Calculated properties

Cs3KH4O4 (space group P1)
functional: LDA
remark: doubtful
hole effective mass m_h* harmonically averaged over directions: 2.004 mₑ

CuInSnS4 (space group I-4)
functional: r2SCAN
remark: doubtful: two programs disagree under PBEsol
hole effective mass m_h* harmonically averaged over directions: 0.508 mₑ